DFT results

crystal	symmetry	system	method	remark	result
Cr3Ga	Pm-3n, #223	-	vdW-DF	-	density of states within about 0.4 eV of the Fermi level 0.665 states/eV per atom
C4GeSi3Sn2	Cm, #8	neutral Vac_C (site 2 of 4), 30-atom cell, μi = μi(pure element)	TPSS	doubtful: it includes the strain energy of another functional's geometry	formation energy 0.98 eV